First-principles data

Formula & System & Theory & Remark & Result \\
\hline
amorphous Al$_2$O$_3$ with 7.2 OH per 100 Å² of surface & MoO2Cl2 adsorbed on a full inhibitor layer of 1,3-diisopropylimidazol-2-ylidene (bound by IiPr → IiPr*; 0.9 per nm²), 1.11 nm² of surface per supercell & transition-state theory on HSE06-D3(BJ)//r²SCAN+rVV10 & not checked against measurements; one patch of a glass that a learned potential made; the slab has a lower form; with estimated vibrations & Arrhenius activation energy of molecular desorption (400 °C) 1.86 eV; log10 of the rate constant of molecular desorption in s⁻¹ (250 °C) -0.5; log10 of the rate constant of molecular desorption in s⁻¹ (400 °C) 3.5; log10 of the rate constant of molecular desorption in s⁻¹ (550 °C) 6.0 \\
the reactant complex of the gas-phase reaction Al(CH3CH(CH3)O)(CH3)2 + cyclo[OSiH2OSiH2OSiH2OSiH2] → Al(OSiH2OSiH2OSiH2OSiH2OCH(CH3)2)(CH3)2 & singlet; second reactant: a molecular model of a siloxane ring of four Si; surface modeled: silica & ωB97X-D3(BJ) & - & Si-O distance (bond that the reaction forms) 2.89 Å; Si-O Mayer bond order (bond that the reaction forms) 0.04 \\